Calculated properties

PBEsol+D3(BJ) predicts that ordered Zn0.25Cd0.75Te [P-43m] has a ΔE_mix vs. F-43m ZnTe and F-43m CdTe of 4.114 meV per atom.